Task: estimate the transition-state theory on PBE0-D3(BJ) result for the gas-phase reaction GaH2(NiPr2) → GaH2(NHiPr) + propene (remark: not checked against measurements).
Answer: decadic logarithm of k∞ in s⁻¹ at a temperature of 200 °C -17.6, decadic logarithm of k∞ in s⁻¹ at a temperature of 300 °C -12.1 and decadic logarithm of k∞ in s⁻¹ at a temperature of 400 °C -8.3

Q: What does ωB97M-V//ωB97X-D3(BJ) give for the gas-phase dissociation IrCl(CO)⁺ → IrCl + CO⁺ (remark: not checked against measurements)?
A: The D(0 K) is 7.38 eV.

Task: estimate the RPBE//rev-vdW-DF2 result for the dissociation step *Al(C2H5)Cl2 → *AlCl2 + *C2H5 on the (110) facet of IrAl terminated by both Al and Ir (remark: this method puts whole depositions too far uphill).
Answer: reaction energy E_rxn, non-interacting separate adsorbates -0.29 eV

Task: estimate the r2SCAN+rVV10 result for O solute at the Ru(0001)∥BLG coincidence-lattice interface (most stable interstitial site, one solute atom per 0.82 nm², matched at 13:16 surface cells, rotated by 13.9°, graphene strained by -1% and -1%) (remark: not checked against measurements; an idealized interface, with no sites tried inside the graphene).
Answer: segregation energy from interstitial solution in bulk ruthenium (negative when the solute is bound) -2.98 eV

Task: estimate the r2SCAN+rVV10 result for the reaction [C6H6N]* + MoO2Cl2 → Cl* + [C6H6N]MoO2Cl at a full inhibitor layer of aniline (bound by aniline + OH* → C6H6N* + H2O; 4.2 per nm²) on amorphous HfO2 with 6.7 OH per nm² (1.19 nm² cell) (remark: not checked against measurements; an unconfirmed saddle; one patch of a glass that a learned potential made).
Answer: transition-state energy referenced to the reactants at infinite separation 0.21 eV and surface reaction barrier starting from the adsorbed state 0.72 eV

Task: estimate the r2SCAN with a full core hole result for an O atom (neighbours Zn at 1.91 Å (which has 4 O), In at 2.03 Å (4 O), In at 2.12 Å (5 O)) in amorphous oxide with a metal composition of In:Ga:Zn = 3:1:2 (no defects, quench #3, broadening = 1 eV, energy calibrated to expt. ZnO peak) (remark: not checked against measurements; a learned potential made the glass).
Answer: σ_peak (O K-edge absorption, 1st of 2 peaks) 0.95 Mb and O K-edge XAS peak cross-section (peak 2 of 2) 0.81 Mb

Task: estimate the a mean-field microkinetic model on rev-vdW-DF2 (worse than guessing on published processes) result for thermal ALD of CoSi on Co/Si-terminated CoSi(100) from Co(Me-amd)2, then SiH4, then H2 (doses: 10 Pa for 2 s then 100 Pa for 10 s then 100 Pa for 10 s, with 5 s purges, Me-amd: N,N'-dimethylacetamidinate) (remark: this model missed its lab check; growth from the precursor alone may be false; the precursor already loosens a ligand as it lands; the model has no sink for the precursor's carbon, so any that stays limits growth; by-products leave only because the model's crowding weakens their binding; unlimited, CVD-like growth from an endless supply of gas, off the film's composition, with solid C favoured; the amount may depend on the film's assumed reach).
Answer: net Co gain per ALD cycle at a substrate temperature of 200 °C 3800 atoms/nm² and net Si gain per ALD cycle at a substrate temperature of 200 °C 7700 atoms/nm²

Task: estimate the r2SCAN result for the Cl_{i} defect in tetragonal BaTiO3 (P4mm, no. 99) (remark: the perfect host is probably unstable at 0 K; the guest may have taken a host atom's site).
Answer: Cl–Ti nearest-neighbour bond length for charge +1 2.35 Å and Cl–Ti nearest-neighbour bond length for charge -1 2.39 Å

Task: estimate the ωB97X-D3(BJ) result for gaseous Ru(PhEt)(cod)⁻ (doublet, anion of: (1,5-cyclooctadiene)(ethylbenzene)ruthenium) (remark: the ion is at best metastable).
Answer: charge on the Ru atom from Hirshfeld population analysis (HPA) 0.39 e, Hirshfeld charge on the ethylbenzene ligand -0.62 e, Hirshfeld charge on the 1,5-cyclooctadiene ligand -0.77 e, unpaired spin population on ruthenium from Hirshfeld analysis 0.06, Hirshfeld spin population on the ethylbenzene ligand 0.86 and Hirshfeld spin population on the 1,5-cyclooctadiene ligand 0.08

Task: estimate the ωB97M-V//ωB97X-D3(BJ) result for the gas-phase conversion of MoO2Br2 to MoO2(SiH3)Br via silylation by SiH4 with release of HBr (remark: not checked against measurements; a species has a lower, rearranged form).
Answer: reaction enthalpy ΔHr (298 K) 110.5 kJ/mol, ΔGr at 1 bar and 100 °C 103.2 kJ/mol, ΔGr at 1 bar and 200 °C 101.1 kJ/mol, ΔGr at 1 bar and 300 °C 99.0 kJ/mol and ΔGr at 1 bar and 400 °C 96.7 kJ/mol

Q: What does r2SCAN + T-matrix and Boltzmann transport give for the Au_{In} defect in ZnInGaO4 (R3m, no. 160) (ordered model, q = +2, n_def = 1×10²⁰ cm⁻³, without phonon-carrier scattering) (remark: this method missed its lab check on dopants that give free carriers; the change in the bonds probably reaches beyond the atoms calculated; the real, disordered material conducts heat much less well)?
A: The avg. phonon-defect scattering rate (ΔM only, f = 0.5 THz) is 0.0081 ns⁻¹, the avg. phonon-defect scattering rate (ΔM only, f = 1 THz) is 0.14 ns⁻¹, the avg. phonon-defect scattering rate (ΔM only, f = 1.5 THz) is 1.0 ns⁻¹, the avg. phonon-defect scattering rate (ΔM only, f = 2 THz) is 12 ns⁻¹, the avg. phonon-defect scattering rate (ΔM only, f = 3 THz) is 19 ns⁻¹ and the avg. phonon-defect scattering rate (ΔM only, f = 4 THz) is 32 ns⁻¹.

Task: estimate the RPBE//r2SCAN+rVV10 result for the reaction Al(OCH3)2* + F* + CH3OH(g) → Al(OCH3)3* + HF(g) at a top Al atom (originally bonded to 4 F and 2 O) on amorphous AlOF model (after surface restructuring, in a cell of 1.39 nm²) (remark: not checked against measurements; one site of one small amorphous model).
Answer: ΔE of ligand uptake 0.71 eV